Simulation summary

We ran PBEsol+U on TlCoF₆ [R3̄] (remark: doubtful: the average over energy may be far from the value at the Fermi level itself, and can even change the other way) and found that its electronic DOS in a window of about ±0.2 eV centered on the Fermi energy is 0.487 states/eV per atom.

We ran revTPSS on Nb₄V₄Ru₄Al₃Ga [P4̄3m] and found that its electronic DOS in a window of about ±0.4 eV centered on the Fermi energy is 0.410 states/eV per atom, its spin polarization near E_F is 2.99 % and its maximum spin magnetic moment on a single atom is 2.143 μB.

When MgCrF₅ [C2/c] (collinear uudd ordering) is calculated with HSE06, the maximum spin magnetic moment on a single atom is 2.851 μB and the magnetic energy difference ΔE vs. the FM-start calculation is 0.143 meV per Cr atom.

We ran DD-r2SCANH on Mg₆GeO₈ [Fm3̄m] and found that its theoretical smallest valence-to-conduction band gap at the same k-point is 8.041 eV.